Rh4IrPt5 (#2) | r2SCAN | Vzz(Ir) 2.29 ×10²¹ V/m² | iridium electric field gradient (EFG) asymmetry parameter 0.57 | abs(CQ) for Ir 45.3 MHz | highest Ir NQR frequency 23.8 MHz
Hf2Pd2Au2InAl (P-4m2) | r2SCAN | Vzz(Au) 4.30 ×10²¹ V/m² | gold electric field gradient (EFG) asymmetry parameter 0.50
trimagnesium diarsenide (#206), at a temperature of 300 K | r2SCAN | frequency ω at which the normalized cumulative κL reaches 50% 41 1/cm | frequency ω at which the normalized cumulative κL reaches 90% 99 1/cm
Ba3SrIrO6 (#167) | r2SCAN | abs(m_spin) on Ir (SOC) 0.12 μB | total spin magnetization with SOC 0.22 μB per formula unit
CrCoRh4Ga2 (#123) | r2SCAN + spin-orbit coupling | orbital moment per Cr atom (M ∥ c) 0.003 μB | Cr orbital moment for magnetization along the a axis 0.006 μB
ordered Cd0.8Zn0.2Te (#160), Mn_Zn defect, Δμ at the growth limit of lowest defect ΔHf | r2SCAN+rVV10 with HSE06 band edges | E_form (EF at midgap) -0.06 eV
Heusler Pd2HfAl, neutral V_Al defect, μ_Al at the Al-rich limit | r2SCAN (remark: ends as Pd on Al's site beside a vacancy of Pd) | E_f 1.4 eV
LaIrGe (#109) | r2SCAN | one-dimensional r.m.s. amplitude of vibration of lanthanum atoms at 0 K 0.039 Å | one-dimensional r.m.s. amplitude of vibration of iridium atoms at 0 K 0.034 Å | one-dimensional r.m.s. amplitude of vibration of germanium atoms at 0 K 0.041 Å
BaCaPtSi3 (#69) | r2SCAN | Vzz(Pt) 44.7 ×10²¹ V/m² | platinum electric field gradient (EFG) asymmetry parameter 0.00
Ca3Ir4Ga4 (#217), 193Ir Mössbauer parameters | r2SCAN | Ir Mössbauer ΔEQ -2.58 mm/s | Vzz(Ir) -16.7 ×10²¹ V/m² | iridium electric field gradient (EFG) asymmetry parameter 0.00
CaCr2P2 (#139) | r2SCAN + spin-orbit coupling | orbital moment per Cr atom (M ∥ c) -0.009 μB | Cr orbital moment for magnetization along the a axis -0.013 μB
disodium metasilicate (#36) | r2SCAN | max. EO coefficient rij 0.36 pm/V
Y3MgAgAu2Ga2 (#38) | r2SCAN | Vzz(Au) 22.3 ×10²¹ V/m² | gold electric field gradient (EFG) asymmetry parameter 0.35 | abs(CQ) for Au 295 MHz | highest Au NQR frequency 150 MHz
Cu3Au3Zn (P63/m) | r2SCAN | Vzz(Au) -4.52 ×10²¹ V/m² | gold electric field gradient (EFG) asymmetry parameter 0.39
nickel(II) hexacyanoplatinate(IV) (#225), at a temperature of 300 K | r2SCAN | phonon thermal conductivity (κph) 8.8 W/(m K) | monoisotopic lattice thermal conductivity 8.9 W/(m K) | κph with boundary scattering for 100 nm grains 6.4 W/(m K) | thermal diffusivity due to phonons 6.2 mm²/s | heat-capacity-weighted anharmonic phonon linewidth as a percentage of frequency 1.2
eulytite-type Bi4Ge3O12(100)/tetragonal Cu2ZnGeS4(001) junction | r2SCAN+rVV10 with HSE06 band edges (remark: this method missed its lab check) | CBO (film relative to the substrate) 0.51 eV
Na2PaGeTe4 (#10) | r2SCAN+rVV10 | formation energy per atom -0.8 eV/atom
CsVOF3 (Pbam), at 300 K | r2SCAN+U | κph with boundary scattering for 100 nm grains 1.2 W/(m K) | thermal diffusivity due to phonons 0.62 mm²/s | heat-capacity-weighted anharmonic phonon linewidth as a percentage of frequency 4.7
hcp dysprosium | r2SCANh (remark: 4f moments left out) | net magnetic moment μ 0.7 μB per atom; vs observed: saturation moment per atom 10.33 μB
Ti3V (#225) | r2SCAN | T_Curie 1120 K | mean-field transition temperature TMF 1500 K | Curie-Weiss temperature θCW -311 K | spin wave (SW) bandwidth WSW 317 meV
ordered Sc2Te0.5Se0.5 (#11) | r2SCAN | T_Curie 89 K | mean-field transition temperature TMF 282 K | Curie-Weiss temperature θCW 282 K
MoNiPt2 (#59) | r2SCAN | molybdenum electric field gradient (EFG) asymmetry parameter 0.68
Nd2O3 (P-3m1) | r2SCAN | polaron-renormalised hole mass 3.9 m_e
Mg3MoN4 (#31), Nb_Mo defect, in equilibrium with the host's decomposition products | r2SCAN with HSE06 band edges | energy of formation for net charge 0 with the electron chemical potential at the VBM 2.14 eV | energy of formation for net charge -1 with the electron chemical potential at the VBM 3.04 eV
La4Pd5Au2 (#10), 197Au Mössbauer parameters | r2SCAN | Au Mössbauer ΔEQ 3.36 mm/s | Vzz(Au) 30.5 ×10²¹ V/m² | gold electric field gradient (EFG) asymmetry parameter 0.49
PdPt2Zn4 (#139) | r2SCAN | Vzz(Pt) -14.6 ×10²¹ V/m² | platinum electric field gradient (EFG) asymmetry parameter 0.56
SrCaSn (#62), Sr_i defect, Δμ at the growth limit of lowest defect ΔHf | r2SCAN with HSE06 band edges (remark: further charges may be stable) | E_form (EF at midgap) 2.01 eV
IrGa2 (Pnma) | r2SCAN | Vzz(Ir) -17.1 ×10²¹ V/m² | iridium electric field gradient (EFG) asymmetry parameter 0.09 | abs(CQ) for Ir 337 MHz | highest Ir NQR frequency 169 MHz
Nb3Cr2Ru (#123) | r2SCAN (remark: metallic, and in good metals electrons carry most of the heat) | Pugh's ratio B/G 3.31 | minimum lattice thermal conductivity 1.0 W/(m K)
Ca3NiAu (C2/m) | r2SCAN | abs(CQ) for Au 181 MHz | highest Au NQR frequency 93.2 MHz
Ni2IrTe4 (#12) | r2SCAN | Vzz(Ir) -4.51 ×10²¹ V/m² | iridium electric field gradient (EFG) asymmetry parameter 0.25
La8Ir3PtTe4 (#166) | r2SCAN+rVV10 | Vzz(Ir) -7.88 ×10²¹ V/m² | iridium electric field gradient (EFG) asymmetry parameter 0.04 | abs(CQ) for Ir 155 MHz | highest Ir NQR frequency 77.7 MHz | Vzz(Pt) -6.77 ×10²¹ V/m² | platinum electric field gradient (EFG) asymmetry parameter 0.00